First-principles data

crystal & method & remark & harmonic free energy of adsorption at 10 Pa (200 °C) [eV] & harmonic free energy of adsorption at 10 Pa (300 °C) [eV] & harmonic free energy of adsorption at 10 Pa (400 °C) [eV] \\
\hline
MoOBr$_4$* on tetragonal MoSi$_2$(110) (Mo/Si termination) & optB88-vdW//rev-vdW-DF2 & the same calculation in rev-vdW-DF2 missed its lab check on binding energies & -4.10 & -3.82 & -3.54 \\